MgHg3S2Te2 (space group Amm2) (on the lattice of CdHg3S2Te2) was studied in PBEsol, where its lowest zone-centre optic mode frequency (negative when imaginary) equals 15.72 cm-1. In₂Ga₂PSb₃ (space group Cm) (3 GPa) was studied in r2SCAN, where its lowest zone-centre optic mode frequency (negative when imaginary) equals 36.16 cm-1.